According to DFT (r2SCAN), manganese sulfide (MnS) (space group #36) has a maximum atom-resolved spin moment of 4.079 μ_B. Experimentally, MnS (α, Fm-3m) has an ordered moment of 5 μB (for Mn, low temperature, neutron diffraction).